First-principles data

At the BEEF-vdW level, a (10-10) film of CoSn (about 10 Å thick, with Si for the outermost Sn) shows a magnetization M of 0.23 μB/atom.
At the DFT-PBEsol level, V(Ni)[0] (next to 3 Au, 3 Bi, 2 In and 6 Ni) in trigonal Ni-Au-In-Bi compound Ni3AuInBi (space group P3m1) (periodic cell with 36 atoms) shows an electronic density of states near the Fermi level (within about 0.4 eV) of 0.578 states/eV per atom.
At the DFT (r2SCAN) level, trigonal SrBi2O6 (strontium bismuth oxide) (space group P-31m) shows a threshold energy for strong absorption (10 per micrometer) of 2.799 eV, a reflectance at 589 nm of 16.14 %, a refractive index n (λ = 589 nm) of 2.341, an extinction coefficient at 589 nm of 0.067, a refractive index n (λ = 193 nm) of 2.130 and an extinction coefficient at 193 nm of 0.591.
According to rMS-RPBEl, a neutral Zn vacancy in Sc4IrNi2Zn (space group R-3m) (32-atom cell, from the pure elements) (remark: doubtful: it includes the strain energy of another functional's geometry) has an E_f of 0.86 eV.
According to GAM, tetragonal Li2AgAsS4(100) (space group I-42m) (8.3 Å thick) has a VBM depth below vacuum of 5.84 eV.
At the DFT-PBEsol level, tetragonal Ba2IrCuO6 (barium iridium copper oxide) (space group I4/m) (remark: doubtful) shows an electronic density of states near the Fermi level (within about 0.4 eV) of 0.835 states/eV per atom, a maximum local spin moment of 0.000 μB and a spin polarization near the Fermi level of 22.43 %.
At the DD-r2SCANH level, Pb(Bi) (site 2 of 2) in triclinic CsBi2Br7 (cesium bismuth bromide) (space group P-1) (sublattice concentration 1/8) shows a calculated widest band gap in the vicinity of the Fermi level of 2.816 eV, a calculated highest occupied to lowest unoccupied eigenvalue gap of 1.534 eV, a total magnetic moment per cell of 1 μB and a maximum local spin moment of 0.197 μB.
According to MACE-MPA-0+D3(BJ) (machine-learned potential), monoclinic Mg2Cd3S2Se3(010) (space group Cm) (8.4 Å thick) has a γ_surf of 0.54 J/m2.